DFT results

Compound  Space group  Method  Remark  Net magnetic moment [μB/atom]
copper iodide  P-43m  r2SCAN+rVV10  -  0.0
Sc3Si2  P4/mbm  r2SCAN  the magnetic order is undecided  0.1
LaRh2Si2  I4/mmm  r2SCAN  -  0.0
ThSnCl6  P-6  r2SCAN+rVV10  -  0.0
MgAlB4  P6/mmm  r2SCAN  -  0.0
Ga2Al3Ge3Te4  Pmn2_1  r2SCAN+rVV10  -  0.0
TbBe2Si2  I4/mmm  r2SCAN  4f moments left out  0.0
Ra2Ca2Bi2O  Imm2  r2SCAN+rVV10  -  0.0